Compound  Symmetry  Case  Method  Remark  ΔE_f [eV]
Sn2Ge2SeTe3  R3m  neutral Se-on-Sn antisite (3-fold site), 32-atom cell, from the pure elements  r2SCAN+SOC  doubtful: it includes the strain energy of another functional's geometry  1.44
In₄ZnMgO₈  R3m  neutral V_O (next to 2 In, 1 Mg and 1 Zn), 28-atom cell, μ_i = μ_i(pure element)  PBEsol  -  4.12
In₄Ba₉  P1̄  neutral V_Ba (3-fold site), 26-atom host supercell, In-rich regime  BEEF-vdW  doubtful: it includes the strain energy of another functional's geometry  0.65
Hf₄CN₃  C2/m  neutral V_N (site 1 of 4), 48-atom cell, μ_i = μ_i(pure element)  PET-OMAD-S (machine-learned potential)  -  3.50
NbZrN₂  P6₃mc  neutral Zr_Nb, 32-atom cell, μ_i = μ_i(pure element)  PET-MAD-S 1.6 (machine-learned potential)  -  -1.47
NbZr₂  P4/nmm  neutral V_Zr (13-fold site), 24-atom host supercell, Nb-rich regime  r2SCAN+SOC  doubtful: it includes the strain energy of another functional's geometry  2.82
FeCo5Ge3  P63/mcm  neutral Fe-on-Co antisite (14-fold site), 36-atom cell, from the pure elements  PBEsol  doubtful: the cells may differ in a second way, such as a distortion that only some of them made, so their differences needn't come from the stated change  0.04
CrMn2C  Cmcm  neutral O interstitial, 24-atom cell, from the pure elements  LDA  doubtful: it includes the strain energy of another functional's geometry  -1.10
Ti₄SiN₂  Cmcm  neutral Nᵢ, 42-atom cell, μ_i = μ_i(pure element)  r2SCAN  -  -0.68
Zr₃Mg  Pmmn  neutral Mg_Zr (site 2 of 2), 32-atom host supercell, Mg-rich regime  r2SCAN  -  0.42
Ga₃In₃N₄As₂  Cm  neutral V_In (next to 1 N), 36-atom cell, μ_i = μ_i(pure element)  PET-OMAD-S (machine-learned potential)  -  -0.07
Ga₂InN₂As  P3m1  neutral In_As, 24-atom cell, μ_i = μ_i(pure element)  rMS-RPBEl  doubtful: the cell isn't fully relaxed  1.35
W₂ZrHfC₄  C2/m  neutral V_Hf, 32-atom cell, μ_i = μ_i(pure element)  PET-MAD-S 1.6 (machine-learned potential)  -  4.42
Zr2NbCN2  I4/mmm  neutral Nb vacancy, 30-atom cell, from the pure elements  r2SCAN  -  3.08
cubic caesium cadmium chloride  -  neutral V_Cd, 40-atom cell, μ_i = μ_i(pure element)  r2SCAN  -  5.59
Cd₂Pb₂SSe₃  P1  neutral V_Se (site 1 of 3), 32-atom cell, μ_i = μ_i(pure element)  PBEsol  -  2.26